Simulation summary

* Ta$_{3}$WN$_{4}$ in No. 187, $\mathrm{Mo_{W}}$ center, 1 in 4: PET-MAD-S 1.6 (machine-learned potential) substitution energy -0.46 eV
* Sn$_{3}$PbSe$_{4}$, 2D form: DFT-HSE06 (remark: doubtful) ionization potential 4.57 eV
* Tl2SiF6 in Fm-3m, neutral F vacancy, 36-atom cell: LAK net spin moment of the cell 1 μB, largest spin moment on one atom 0.143 μB
* BaPbS$_{2}$O$_{6}$ in No. 11: optB88-vdW (remark: doubtful: it includes the strain energy of another functional's geometry) energy of formation -1.98 eV per atom
* BaGaAu$_{4}$ in No. 191: DFT-r2SCAN energy of formation -0.40 eV per atom
* CoNi2Cu in Pmm2: MACE-MPA-0 (machine-learned potential) shear modulus (Hill average) 85.07 GPa, Young's modulus (Hill average) 221.0 GPa, Poisson's ratio (Hill average) 0.299, longitudinal speed of sound in a polycrystal 5.776 km/s, transverse speed of sound in a polycrystal 3.093 km/s, elastic Debye temperature 459.7 K
* HfTiNbN3 in Imm2: DFT-PBEsol lattice constant a 3.086 Å, lattice constant b 4.360 Å, lattice constant c 9.324 Å, density 9.564 g/cm³, mean distance to the nearest neighbour 2.157 Å, shortest distance between two atoms 2.119 Å
* La$_{2}$Zn$_{6}$Pb$_{3}$Si in No. 187: DFT-PBEsol density of states within about 0.4 eV of the Fermi level 0.484 states/eV per atom
* ordered Mg$_{0.5}$Zn$_{0.5}$Se(11-20) in No. 156, 8.2 Å film: HSE06@PBE calculated smallest direct gap 3.383 eV
* NbFeB in No. 157, $\mathrm{V_{B}}^{×}$ center (6-fold site), 27-atom cell, from the pure elements: PET-OMat-S (machine-learned potential) defect formation energy 2.25 eV
* Cd$_{2}$PI(11-20) in No. 156, 8.7 Å film: revTPSS calculated band gap 1.53 eV
* Ti in P6/mmm, Hf substituting for Ti (11-fold site), 11.1% Hf: rSCAN density of states within about 0.4 eV of the Fermi level 0.950 states/eV per atom